Q: What does transition-state theory on r2SCAN+rVV10 give for bis(ethylcyclopentadienyl)ruthenium adsorbed on a full inhibitor layer of (dimethylamino)trimethylsilane (bound by SiMe3(NMe2) → SiC3H9* + C2H6N*; 1.2 per nm²) on W(110), with half a layer of O in threefold hollows (2×1) (1.70 nm² cell, gas at 10 Pa) (remark: not checked against measurements; with estimated vibrations)?
A: The log10 of the equilibrium site occupancy (fraction of sites) by the intact molecule at 250 °C, neglecting reactions is -4.7.